First-principles data

| Compound | Case | Functional | Remark | Vacuum-aligned lowest unoccupied level of the product slab, free of gaseous products [eV] |
|---|---|---|---|---|
| Ge(111), with one H on each top Ge atom | etch step (*Ge)3GeF + HF(g) + H2O(g) → (*Ge)2GeF2 + *GeH + H2O(g) (HF breaking the Ge-Ge back bond, with H2O as the proton's relay), 1.25 nm² cell | r2SCAN+rVV10 | its k-points omit Γ, so the gap may be too wide | -3.65 |
| hydrogen-terminated silicon (111) with one Si-H bond per top-layer atom | etch step (*Si)GeHCl2 + HF(g) + H2O(g) → *SiH + GeHCl2F(g) + H2O(g) (HF breaking the last Ge-Si back bond, with H2O as the proton's relay), supercell cross-section 1.15 nm² | HSE06-D3(BJ)//r2SCAN+rVV10 | its k-points omit Γ, so the gap may be too wide | -3.42 |